Computed values

rSCAN predicts that AlCNbTi (P-6m2) (+1.6% biaxial strain in (0001), no Poisson relaxation) has a mean density of states in a window of roughly ±0.2 eV centred on EF of 0.346 states/eV per atom.